First-principles data

We ran harmonic transition-state theory on optB88-vdW//rev-vdW-DF2 on the reaction of Rh(CH₃CH(CH₂)CH₃)(CO)₂* with H* to form Rh(CO)₂* and CH₃CH(CH₃)CH₃* on Al/Rh-terminated RhAl(110) (remark: the same calculation in rev-vdW-DF2 missed its lab check on barriers) and found that its log10(k_f/s⁻¹) at 200 °C, per site at unit coverages is 5.7, its log10(k_f/s⁻¹) at 300 °C, per site at unit coverages is 7.0, its log10(k_f/s⁻¹) at 400 °C, per site at unit coverages is 7.9 and its log10 of the reverse rate coefficient in s⁻¹ per surface site at 300 °C, for unit coverages of the reacting species is 0.4.
We ran harmonic transition-state theory on rev-vdW-DF2 on loss of one F atom from adsorbed PF₂ to the surface, forming PF* and F*, on Si-terminated Mo₃Si(110) (remark: this method missed its lab check on barriers) and found that its log10 k_f(200 °C) in s⁻¹ is 9.6, its log10 k_f(300 °C) in s⁻¹ is 10.1, its log10 k_f(400 °C) in s⁻¹ is 10.5 and its log10 of the reverse rate coefficient in s⁻¹ per surface site at 300 °C, for unit coverages of the reacting species is 3.9.
When the loss of one H atom from adsorbed SiH₂ to the Mo(110) surface, leaving SiH* and H* is calculated with harmonic transition-state theory on r2SCAN+rVV10//rev-vdW-DF2 (remark: the same calculation in rev-vdW-DF2 missed its lab check on barriers), the log10 k_f(200 °C) in s⁻¹ is 11.3, the log10 k_f(300 °C) in s⁻¹ is 11.5, the log10 k_f(400 °C) in s⁻¹ is 11.7 and the log10 of the reverse rate coefficient in s⁻¹ per surface site at 300 °C, for unit coverages of the reacting species is 8.0.
We ran harmonic transition-state theory on rev-vdW-DF2 on CHNH* → CH* + NH* on Al-terminated Al₃Ti(110) (remark: this method missed its lab check on barriers) and found that its log10 k_f(200 °C) in s⁻¹ is 8.2, its log10 k_f(300 °C) in s⁻¹ is 9.1, its log10 k_f(400 °C) in s⁻¹ is 9.7 and its log10 of the reverse rate coefficient in s⁻¹ per surface site at 300 °C, for unit coverages of the reacting species is -1.4.
When the decomposition of chemisorbed or physisorbed NiCl₂ to surface-bound NiCl and Cl on Al/Ni-terminated NiAl(110) is calculated with harmonic transition-state theory on RPBE//rev-vdW-DF2, the log10 k_f(200 °C) in s⁻¹ is 8.3, the log10 k_f(300 °C) in s⁻¹ is 9.0, the log10 k_f(400 °C) in s⁻¹ is 9.5, the log10 of the reverse rate coefficient in s⁻¹ per surface site at 300 °C, for unit coverages of the reacting species is 11.2 and the log₁₀ of the surface reaction probability per collision from the gas phase at 300 °C is 0.0.
We ran harmonic transition-state theory on optB88-vdW//rev-vdW-DF2 on the reaction Mo((CH3)3CN)2(N(CH3)2)2* → Mo(CH3C(CH2)(CH3)N)((CH3)3CN)(N(CH3)2)2* + H* on Si-terminated hexagonal MoSi2(10-11) (remark: the same calculation in rev-vdW-DF2 missed its lab check on barriers; a lower path, on which other bonds change too, may exist) and found that its log10 k_f(200 °C) in s⁻¹ is -3.2, its log10 k_f(300 °C) in s⁻¹ is -0.5, its log10 k_f(400 °C) in s⁻¹ is 1.5, its log10 of the reverse rate coefficient in s⁻¹ per surface site at 300 °C, for unit coverages of the reacting species is -5.6 and its log₁₀ of the surface reaction probability per collision from the gas phase at 300 °C is -4.6.
When CH₃CHCH* dissociation to CH₂CHCH* and H* on C54-phase TiSi₂(131) with mixed Si/Ti termination (indexed with a < b < c) is calculated with harmonic transition-state theory on rev-vdW-DF2 (remark: this method missed its lab check on barriers), the log10 k_f(200 °C) in s⁻¹ is 10.4, the log10 k_f(300 °C) in s⁻¹ is 10.9, the log10 k_f(400 °C) in s⁻¹ is 11.2 and the log10 of the reverse rate coefficient in s⁻¹ per surface site at 300 °C, for unit coverages of the reacting species is 10.6.
We ran harmonic transition-state theory on r2SCAN+rVV10//rev-vdW-DF2 on the reaction RhCp(CO)2* + O* → Rh(CO)2* + cyclo[CH(O)CHCHCHCH]* on Rh(111) (remark: the same calculation in rev-vdW-DF2 missed its lab check on barriers; only an estimate, as no saddle converged; the slab's lower magnetic state isn't used) and found that its log10(k_f/s⁻¹) at 200 °C, per site at unit coverages is -6.8, its log10(k_f/s⁻¹) at 300 °C, per site at unit coverages is -3.5, its log10(k_f/s⁻¹) at 400 °C, per site at unit coverages is -1.1 and its log10 of the reverse rate coefficient in s⁻¹ per surface site at 300 °C, for unit coverages of the reacting species is -1.8.
When CHCHC(CC)CHCHCC* + O* -> CCHC(CC)CHCHCC* + OH* on Ru (0001) is calculated with harmonic transition-state theory on optB88-vdW//rev-vdW-DF2 (remark: the same calculation in rev-vdW-DF2 missed its lab check on barriers), the log10(k_f/s⁻¹) at 200 °C, per site at unit coverages is -0.6, the log10(k_f/s⁻¹) at 300 °C, per site at unit coverages is 1.9, the log10(k_f/s⁻¹) at 400 °C, per site at unit coverages is 3.6 and the log10 of the reverse rate coefficient in s⁻¹ per surface site at 300 °C, for unit coverages of the reacting species is 5.1.
When the loss of one H atom from adsorbed CH₂CHCH₂ to the Ir(211) surface, leaving CH₂CHCH* and H* is calculated with harmonic transition-state theory on rev-vdW-DF2 (remark: this method missed its lab check on barriers), the log10 k_f(200 °C) in s⁻¹ is 7.5, the log10 k_f(300 °C) in s⁻¹ is 8.4, the log10 k_f(400 °C) in s⁻¹ is 8.9 and the log10 of the reverse rate coefficient in s⁻¹ per surface site at 300 °C, for unit coverages of the reacting species is 7.2.
When the decomposition of chemisorbed or physisorbed SiCl₂CH₃ to surface-bound SiClCH₃ and Cl on Co/Si-terminated CoSi(100) is calculated with harmonic transition-state theory on RPBE//rev-vdW-DF2, the log10 k_f(200 °C) in s⁻¹ is 11.1, the log10 k_f(300 °C) in s⁻¹ is 11.5, the log10 k_f(400 °C) in s⁻¹ is 11.8 and the log10 of the reverse rate coefficient in s⁻¹ per surface site at 300 °C, for unit coverages of the reacting species is 13.1.
When the rearrangement of Ti(NH₃)F₂* into Ti(NH₂)(HF)F* on the N/Ti termination of TiN(100) is calculated with harmonic transition-state theory on RPBE//rev-vdW-DF2 (remark: probably too high; only an estimate, as no saddle converged), the log10 k_f(200 °C) in s⁻¹ is -10.3, the log10 k_f(300 °C) in s⁻¹ is -6.1, the log10 k_f(400 °C) in s⁻¹ is -3.1 and the log₁₀ of the backward rate constant k_b (s⁻¹) at 300 °C is 6.6.